ZnZrN2 (space group Pna21)
functional: DFT (r2SCAN)
mass density: 5.66 g/cm^3
atomisation energy per atom: 5.25 eV atom⁻¹

thorite (ThSiO4)
functional: DFT (r2SCAN)
mass density: 6.65 g/cm^3
energy relative to competing phases: -19 meV atom⁻¹
atomisation energy per atom: 7.29 eV atom⁻¹
lab value: density 6.7 g/cm³ (thorite)

LiAlW2Si3N8 (space group Pmma)
functional: DFT (r2SCAN)
mass density: 6.31 g/cm^3
energy relative to competing phases: 17 meV atom⁻¹
atomisation energy per atom: 6.05 eV atom⁻¹

Sr4Sb2Te (space group I-42d)
functional: r2SCAN+rVV10
mass density: 4.87 g/cm^3
atomisation energy per atom: 3.78 eV atom⁻¹

Ba2SrPbMn3O10 (space group Cmc21)
functional: DFT (r2SCAN)
mass density: 6.50 g/cm^3
energy relative to competing phases: 44 meV atom⁻¹
atomisation energy per atom: 5.17 eV atom⁻¹

Pd2S3 (space group Pmmn)
functional: r2SCAN+rVV10
mass density: 4.84 g/cm^3
atomisation energy per atom: 3.93 eV atom⁻¹

Mn3NbO8 (space group P2)
functional: r2SCAN+U
mass density: 5.31 g/cm^3
energy relative to competing phases: 39 meV atom⁻¹
electronic density of states at the Fermi level N(EF): 0.01 per eV per atom

K2MgGeO4 (space group Pca21)
functional: DFT (r2SCAN)
mass density: 3.23 g/cm^3
energy relative to competing phases: -12 meV atom⁻¹
atomisation energy per atom: 4.54 eV atom⁻¹

Li5Mn4Ga5CrTe15 (space group Cm)
functional: DFT (r2SCAN)
mass density: 4.67 g/cm^3
energy relative to competing phases: 47 meV atom⁻¹
atomisation energy per atom: 3.06 eV atom⁻¹

AlBS3 (space group P63)
functional: DFT (r2SCAN)
mass density: 1.79 g/cm^3
energy relative to competing phases: 22 meV atom⁻¹
atomisation energy per atom: 4.58 eV atom⁻¹

Re3Ru2OsB9 (space group P3m1)
functional: DFT (r2SCAN)
mass density: 12.20 g/cm^3
energy relative to competing phases: 8 meV atom⁻¹
atomisation energy per atom: 7.00 eV atom⁻¹
electronic density of states at the Fermi level N(EF): 0.25 per eV per atom

NaLaRh2O6 (space group Pmn21)
functional: DFT (r2SCAN)
mass density: 6.63 g/cm^3
energy relative to competing phases: 67 meV atom⁻¹
atomisation energy per atom: 5.04 eV atom⁻¹
electronic density of states at the Fermi level N(EF): 0.36 per eV per atom